ScBi₃S₆ (P2₁/m) / DFT-PBEsol / transverse acoustic velocity vT in polycrystalline form: 1.548 km/s / Debye temperature from elastic constants: 181.0 K